Task: estimate the r2SCAN meta-GGA result for orthorhombic Nb2MoWPt2Al10 [Fmm2] (pressurized to 7.5 GPa).
Answer: DOS near E_F (about ±0.4 eV) 0.399 states/eV per atom

Task: estimate the revTPSS result for orthorhombic WMoO5 [Pmma].
Answer: DOS near E_F (about ±0.4 eV) 0.454 states/eV per atom

Q: What does DFT (PBEsol) give for monoclinic BiInSb2Te6 [C2] (C2 chemical order, 54% hetero-pairs)?
A: The DOS near E_F (about ±0.4 eV) is 0.450 states/eV per atom and the energy measured from that of the Imm2 ordering with an unlike-pair fraction of 67% is -1.290 meV atom⁻¹.

Q: What does DFT (PBEsol) give for monoclinic Au2Zn2F7 [C2/m] (remark: doubtful: the average over energy may be far from the value at the Fermi level itself, and can even change the other way)?
A: The DOS near E_F (about ±0.4 eV) is 0.260 states/eV per atom.

Task: estimate the DFT (PBEsol) result for B2 cobalt monosilicide (ferromagnetic (001) sheets with alternating magnetization).
Answer: DOS near E_F (about ±0.4 eV) 0.667 states/eV per atom, highest spin moment of any atom 0.001 μB and E − E(FM start) 0.53 meV per Co atom

Q: What does BEEF-vdW give for tetragonal Zr8Cu2FeNi [P422]?
A: The DOS near E_F (about ±0.4 eV) is 1.261 states/eV per atom.

Q: What does vdW-DF2 give for rhombohedral ScHf2Fe9 [R-3m] (uniaxial strain ∥ [0001]: -4.5%)?
A: The DOS near E_F (about ±0.4 eV) is 1.163 states/eV per atom, the spin polarisation of the electronic states near the Fermi level is -10.09 % and the highest spin moment of any atom is 1.651 μB.

Task: estimate the HSE06 hybrid DFT result for monoclinic Co8BC3 [C2/m] (spin-restricted).
Answer: DOS near E_F (about ±0.4 eV) 0.539 states/eV per atom

Q: What does DFT (PBEsol) give for tetragonal Ti4CoCu8Al3 [P4/mmm] (pressurized to 16 GPa)?
A: The DOS near E_F (about ±0.4 eV) is 0.776 states/eV per atom, the spin polarisation of the electronic states near the Fermi level is -11.35 % and the highest spin moment of any atom is 1.115 μB.

Task: estimate the DFT-LDA result for trigonal Sn2W2S3Se5 [P3m1].
Answer: DOS near E_F (about ±0.4 eV) 0.355 states/eV per atom

Task: estimate the TPSS result for Hf3TiTa4Si4 [Amm2] (-1% uniaxial strain along [010]).
Answer: DOS near E_F (about ±0.4 eV) 0.500 states/eV per atom

Q: What does HSEsol give for Mo [I4/mmm]?
A: The DOS near E_F (about ±0.4 eV) is 0.615 states/eV per atom.

Task: estimate the DFT (PBEsol) result for monoclinic Mn3Ni2IrSi6 [C2/m].
Answer: DOS near E_F (about ±0.4 eV) 0.478 states/eV per atom, Voigt–Reuss–Hill shear modulus 74.09 GPa, VRH Young's modulus 201.3 GPa, Poisson's ratio from the Hill-averaged bulk and shear moduli 0.358, longitudinal acoustic velocity (polycrystalline average) 6.471 km/s and transverse sound velocity v_t of the polycrystalline aggregate 3.041 km/s

Q: What does DFT (PBEsol) give for orthorhombic V6WPd [Pmmm]?
A: The DOS near E_F (about ±0.4 eV) is 0.869 states/eV per atom and the total-energy difference E − E(ordered I4/mmm) is -26.23 meV atom⁻¹.

Task: estimate the HISS result for orthorhombic TaNbNi2Si2 [Pmn21].
Answer: DOS near E_F (about ±0.4 eV) 0.359 states/eV per atom

Task: estimate the rev-vdW-DF2 result for rhombohedral Ge3Ga2Te6 [R-3m].
Answer: DOS near E_F (about ±0.4 eV) 0.415 states/eV per atom

Task: estimate the AM05 result for tetragonal HfZrPd12In2 [I4/mmm].
Answer: DOS near E_F (about ±0.4 eV) 0.468 states/eV per atom

Q: What does DFT (PBEsol) give for trigonal CaCu2Zn3O6 [P31m]?
A: The DOS near E_F (about ±0.4 eV) is 0.469 states/eV per atom, the spin polarisation of the electronic states near the Fermi level is -40.44 %, the Voigt–Reuss–Hill shear modulus is 20.78 GPa, the VRH Young's modulus is 59.18 GPa, the elastic modulus C11 is 161.8 GPa and the elastic modulus C12 is 112.7 GPa.

Q: What does r2SCAN meta-GGA give for cubic Fe8Co4SiGe3 [P-43m]?
A: The DOS near E_F (about ±0.4 eV) is 0.596 states/eV per atom, the spin polarisation of the electronic states near the Fermi level is -34.25 %, the Voigt–Reuss–Hill shear modulus is 84.84 GPa, the VRH Young's modulus is 221.3 GPa, the elastic modulus C11 is 239.5 GPa and the elastic modulus C12 is 163.0 GPa.

Q: What does v2-sregTM give for orthorhombic Ti5NbFe6 [Immm]?
A: The DOS near E_F (about ±0.4 eV) is 0.655 states/eV per atom, the spin polarisation of the electronic states near the Fermi level is 22.42 % and the highest spin moment of any atom is 0.160 μB.

Q: What does optB86b-vdW give for trigonal TiW3S7Te [P3m1]?
A: The DOS near E_F (about ±0.4 eV) is 0.184 states/eV per atom.

Q: What does HSE06 hybrid DFT give for CePd2Al3In5 [Cm] (+1.5% biaxial strain in the (100) plane)?
A: The DOS near E_F (about ±0.4 eV) is 0.218 states/eV per atom, the spin polarisation of the electronic states near the Fermi level is 0.29 % and the highest spin moment of any atom is 1.014 μB.

Task: estimate the DFT (PBEsol) result for Ti2NbMo5 [P42/mmc].
Answer: DOS near E_F (about ±0.4 eV) 0.945 states/eV per atom and total-energy difference E − E(ordered I4/mmm) -1.152 meV atom⁻¹

Q: What does DFT (PBEsol) give for orthorhombic Mg2Al [Pnma]?
A: The DOS near E_F (about ±0.4 eV) is 0.393 states/eV per atom and the energy per atom referenced to the C2/c structure is 11.96 meV atom⁻¹.

Task: estimate the TM result for trigonal In4Ga2N3As3 [P3m1].
Answer: DOS near E_F (about ±0.4 eV) 0.141 states/eV per atom

Q: What does r2SCAN meta-GGA give for monoclinic CoPd2NiGe8 [C2]?
A: The DOS near E_F (about ±0.4 eV) is 0.344 states/eV per atom.

Task: estimate the vdW-DF-cx result for monoclinic WV2MoSe8 [Cm] (-1.6% equibiaxial strain in (100)).
Answer: DOS near E_F (about ±0.4 eV) 0.424 states/eV per atom

Q: What does HSE06 hybrid DFT give for TaHf7N4 [P3m1] (on the lattice of TaNb7N4)?
A: The DOS near E_F (about ±0.4 eV) is 0.439 states/eV per atom.

Task: estimate the DFT (PBEsol) result for PtCo3Ga4 [R3] (no spin).
Answer: DOS near E_F (about ±0.4 eV) 0.864 states/eV per atom and E − E(FM start) 1.79 meV per Co atom

Task: estimate the r2SCAN meta-GGA result for rhombohedral Zr2RuCo [R-3m] (remark: not the ground state).
Answer: DOS near E_F (about ±0.4 eV) 0.579 states/eV per atom and highest spin moment of any atom 1.542 μB

Q: What does HSE06 hybrid DFT give for tetragonal IrMn [P4/mmm] (applied [110]–[001] shear of +2.4%)?
A: The DOS near E_F (about ±0.4 eV) is 0.676 states/eV per atom and the spin polarisation of the electronic states near the Fermi level is -23.22 %.

Task: estimate the DFT (PBEsol) result for rhombohedral Ga7N5P2 [R3m].
Answer: DOS near E_F (about ±0.4 eV) 0.078 states/eV per atom